First-principles data

1. orthorhombic Mn8LiGe3 (Imm2): r²SCAN atomic volume 14 Å³/atom
2. triclinic NiSe6I2 (P-1): r2SCAN+rVV10 atomic volume 28 Å³/atom
3. orthorhombic HgAgTlTeSe (Cmc2_1): r2SCAN+rVV10 atomic volume 29 Å³/atom
4. cubic Sn4Pd5Mn4 (P-43m): r²SCAN atomic volume 19 Å³/atom